First-principles data

- native copper oxide modeled as Cu$_{2}$O(100) with 5.6 bridging OH nm⁻², reaction MoF6 → MoF5* + F*, supercell area of 1.43 nm²: rev-vdW-DF2//r2SCAN+rVV10 (remark: not checked against measurements) adsorbed-product state energy with respect to the isolated reactants -0.64 eV
- Si$_{28}$B$_{6}$P$_{4}$O$_{75}$ model of BPSG with three B and two P for every 14 Si, reaction B-O + H2 → B-H + H-O of one molecule with one B-O bond, at a representative 1.35 Å B–O bond, attacked B coordinated by 3 O, leaving O by 1 B and 1 Si, B–O–Si angle 142°: rev-vdW-DF2 on r2SCAN+rVV10 geometries (remark: the same calculation in r2SCAN+rVV10 missed its lab check on reaction energies; the glass is a bond-switching model) reaction energy relative to the gas-phase molecule and the pristine glass (negative = exothermic) 0.90 eV
- the reaction O3* → O2* + O* on Ru(0001) precovered with 9.8 O per nm², 1.02 nm² cell: r2SCAN+rVV10//rev-vdW-DF2 (remark: not checked against measurements; an adsorbed state may be short-lived; it may split as it lands) energy change of the surface reaction, each species adsorbed on its own -2.31 eV
- the reaction Al(CH3)Cl* → Al(CH3)* + Cl* on W(110): r2SCAN+rVV10//rev-vdW-DF2 (remark: this method puts whole depositions too far uphill; a bond is so stretched that an adsorbate may be little more than its pieces) energy change of the surface reaction, each species adsorbed on its own -0.39 eV
- reaction Ti(N(CH3)2)2* + H* → Ti(N(CH3)2)* + HN(CH3)2* on Si-terminated C49-TiSi2(021) (axes a < c < b): RPBE//rev-vdW-DF2 (remark: this method puts whole depositions too far uphill) energy change of the surface reaction, each species adsorbed on its own -0.27 eV
- fluorinated monoclinic HfO2(001), with 7.6 bridging F per nm², etch step *HfF2 + HF(g) → *HfF2-F + H (on 1 O) (HF splitting its H-F bond), cell area 1.06 nm²: rev-vdW-DF2//r2SCAN+rVV10 (remark: not checked against measurements; the surface is metastable, as it has a lower form) energy of the product relative to the separated reactants -1.43 eV
- reaction of adsorbed MoCl$_{4}$ with adsorbed H to produce adsorbed MoCl$_{3}$ and HCl on the Mo/N-terminated (001) surface of β-Mo$_{2}$N: rev-vdW-DF2 (remark: this method puts whole depositions too far uphill) energy change of the surface reaction, each species adsorbed on its own 2.16 eV
- the reaction Ta(N(CH3)2)2(NH3)* → Ta(N(CH3)2)(NH3)* + N(CH3)2* on N-terminated ε-TaN(10-11): rev-vdW-DF2 (remark: this method puts whole depositions too far uphill) energy change of the surface reaction, each species adsorbed on its own -0.03 eV
- conversion of adsorbed Rh(CH$_{3}$)F$_{5}$ and adsorbed hydrogen into adsorbed RhF$_{5}$ and adsorbed CH$_{4}$ on Al/Rh-terminated RhAl(110): RPBE//rev-vdW-DF2 (remark: this method puts whole depositions too far uphill) energy change of the surface reaction, each species adsorbed on its own -1.50 eV
- dissociation of SiH$_{2}$N(C(CH$_{3}$)(NCH(CH$_{3}$)$_{2}$))(CH(CH$_{3}$)$_{2}$)* into iPr-amd* and SiH$_{2}$* on Si-terminated CoSi$_{2}$(111), iPr-amd: N,N'-diisopropylacetamidinate: rev-vdW-DF2 (remark: not checked against measurements) energy change of the surface reaction, each species adsorbed on its own 0.09 eV
- reaction Mo(N(CH3)2)2* + H* → Mo(N(CH3)2)* + HN(CH3)2* on Mo(111): RPBE//rev-vdW-DF2 (remark: this method puts whole depositions too far uphill) energy change of the surface reaction, each species adsorbed on its own 0.46 eV
- hydroxylated (-111) surface of monoclinic ZrO$_{2}$, with 4.5 bridging OH groups per nm², reaction O-H* + MoO2Br2 → O-MoO2Br* + HBr, supercell area of 1.33 nm²: r2SCAN+rVV10 (remark: not checked against measurements) adsorbed-product state energy with respect to the isolated reactants -2.24 eV, E(separated products) − E(separated reactants) -1.84 eV, desorption energy of the gaseous by-product 0.40 eV
- cyclo[CH(CH$_{2}$CH$_{3}$)CH$_{2}$CH$_{2}$CH$_{2}$CH$_{2}$]* + * → cyclo[C(CH$_{2}$CH$_{3}$)CH$_{2}$CH$_{2}$CH$_{2}$CH$_{2}$]* + H* over Ir(111): optB88-vdW//rev-vdW-DF2 (remark: not checked against measurements) energy change of the surface reaction, each species adsorbed on its own 0.21 eV
- reaction Ir(EtCp)(cod)* → Ir(cyclo[C(CHCH3)CHCHCHCH])(cod)* + H* on Al/Ir-terminated IrAl(110), cod: 1,5-cyclooctadiene: r2SCAN+rVV10//rev-vdW-DF2 (remark: this method puts whole depositions too far uphill) energy change of the surface reaction, each species adsorbed on its own -1.74 eV
- decomposition of surface-bound CHCHC(CHC)CHCH to surface-bound CHCHC(CHC)CHC and hydrogen adatom on Ni(111): rev-vdW-DF2 (remark: not checked against measurements) energy change of the surface reaction, each species adsorbed on its own -0.04 eV
- SiH$_{3}$I* → SiH$_{2}$I* + H* on the Si-terminated NiSi$_{2}$(111) surface: r2SCAN+rVV10//rev-vdW-DF2 (remark: not checked against measurements) energy change of the surface reaction, each species adsorbed on its own -1.02 eV
- a-SiO$_{2}$ (4.1 OH/nm²), reaction BuPO3H2 → O2P(OH)Bu* + H* (by O-H scission, opening one of the surface's Si-O bonds; BuPO3H2 = butylphosphonic acid), supercell area of 1.45 nm²: r2SCAN+rVV10 (remark: not checked against measurements; one patch of a glass that a learned potential made; the slab has a lower form) ΔE$_{r}$ for forming the adsorbed products from the non-interacting reactants, with the surface annealed -1.45 eV
- the reaction cyclo[CH2CHCHCHCHCH]* → C6H6* + H* on Si-terminated tetragonal WSi2(112): r2SCAN+rVV10//rev-vdW-DF2 (remark: not checked against measurements) energy change of the surface reaction, each species adsorbed on its own -0.30 eV
- step in which adsorbed Rh(CH$_{3}$)(CO)$_{2}$ and adsorbed H react to give adsorbed Rh(CO)$_{2}$ and adsorbed CH$_{4}$ on Rh(211): rev-vdW-DF2 (remark: this method puts whole depositions too far uphill) energy change of the surface reaction, each species adsorbed on its own 0.00 eV
- H-terminated Si(110) (one H per top-layer Si atom), reaction Si-H* + aniline → Si-NHPh* + H2, supercell area of 1.25 nm²: rev-vdW-DF2//r2SCAN+rVV10 (remark: not checked against measurements) adsorbed-product state energy with respect to the isolated reactants -0.47 eV, E(separated products) − E(separated reactants) -0.41 eV, desorption energy of the gaseous by-product 0.07 eV
- step in which adsorbed CH$_{2}$CHCH$_{2}$O and adsorbed O react to give adsorbed CH$_{2}$CHCHO and adsorbed OH on Cu(111): rev-vdW-DF2 (remark: not checked against measurements) energy change of the surface reaction, each species adsorbed on its own -0.39 eV
- Si(001)-(2×1) with all other surface sites capped by H, reaction PH2* + H* → PH* + H2(g) (elimination from an adsorbed fragment; the group's H leaves with the other site's H) at the two atoms of one dimer (Ge-PH2 and Ge-H), surface supercell of 2.36 nm²: rev-vdW-DF2//r2SCAN+rVV10 (remark: not checked against measurements; the path's product lies well above the lowest) ΔE(ads. products), pre-desorption reaction energy 1.93 eV
- reaction of adsorbed TaBr$_{5}$ with adsorbed H to form adsorbed TaBr$_{4}$ and adsorbed HBr on the Al-terminated (110) facet of Al$_{3}$Ta: RPBE//rev-vdW-DF2 (remark: this method puts whole depositions too far uphill) energy change of the surface reaction, each species adsorbed on its own 0.09 eV
- surface dissociation step CH$_{2}$NH$_{2}$* + * → CH$_{2}$NH* + H* on Co/Si-terminated CoSi(100): rev-vdW-DF2 (remark: not checked against measurements) energy change of the surface reaction, each species adsorbed on its own -0.02 eV
- surface reaction CCHCHCHC(a) → CHCHCHC(a) + C(a) over Al-terminated CuAl$_{2}$(001) (θ phase): rev-vdW-DF2 (remark: not checked against measurements) energy change of the surface reaction, each species adsorbed on its own 0.67 eV
- F-terminated β-Ga$_{2}$O$_{3}$(010) (11.6 F/nm²), ligand transfer F* + SiCl4 → Cl* + SiFCl3, which hands Cl to a top Ga atom (originally bonded to 3 F and 2 O), cell area 1.37 nm²: HSE06-D3(BJ)//r2SCAN+rVV10 (remark: not checked against measurements; the ligand ends on another atom; the surface is metastable, as it has a lower form) energy of reaction between the separated reactants and the separated products -0.88 eV
- TiN(111), with a full layer of F in the places of the next N, reaction Ru(tmm)(CO)3 → Ru(tmm)(CO)2* + CO (Ru(tmm)(CO)3 = tricarbonyl(trimethylenemethane)ruthenium), 0.93 nm² cell: rev-vdW-DF2//r2SCAN+rVV10 (remark: not checked against measurements) E(separated products) − E(separated reactants) 1.48 eV
- amorphous Hf2Si2O5N2, reaction Hf-N + H2O → Hf-OH + H-N of one molecule with one Hf-N bond, at one 2.01 Å bond picked for a low transition state, with the attacked Hf bonded to 3 O and 2 N, and the leaving N to 4 Hf at angles of 96°, 103° and 151° to the bond: r2SCAN+rVV10 (remark: this method missed its lab check on reaction energies; a learned potential made the glass; other bonds change too; the search is unsure in glasses with a metal; the attacked bond doesn't fully break) reaction energy relative to the gas-phase molecule and the pristine glass (negative = exothermic) -1.69 eV
- bare (0001) face of cobalt, reaction Ru(EtCp)(NC4H4) → C11H12NRu* + H* (by C-H scission; Ru(EtCp)(NC4H4) = (ethylcyclopentadienyl)(pyrrolyl)ruthenium), supercell area of 0.84 nm²: RPBE//r2SCAN+rVV10 (remark: not checked against measurements) adsorbed-product state energy with respect to the isolated reactants 0.80 eV
- CH$_{3}$C(CH$_{2}$)NC(CH$_{3}$)NC(CH$_{2}$)CH$_{3}$* dissociation to CH$_{3}$C(CH$_{2}$)NC(CH$_{3}$)NC(CH$_{2}$)CH$_{2}$* + H* on Ni-terminated δ-Ni$_{2}$Si(100) (cell axes ordered b < a < c): r2SCAN+rVV10//rev-vdW-DF2 (remark: not checked against measurements) energy change of the surface reaction, each species adsorbed on its own 0.25 eV